Q: What does r2SCAN meta-GGA give for an In atom (with a share of the trapped electrons; neighbours O at 2.10, 2.23, 2.31, 2.43 and 2.45 Å; nearest metal In at 2.81 Å; 2.02 Å from the defect) at an O vacancy (charge 0; the missing O was bonded to 3 In and 1 Ga; nearest metals In at 2.0 Å, Ga at 2.0 Å, In at 2.2 Å, In at 2.5 Å and Zn at 3.5 Å) in low-density a-InGaZnO₄ model with ρ = 4.75 g·cm⁻³ (remark: such values missed their lab check, which had only other elements; a learned potential made the glass)?
A: The ¹¹⁵In nuclear quadrupole coupling constant (C_Q) is -329 MHz and the asymmetry parameter η of the electric field gradient tensor is 0.21.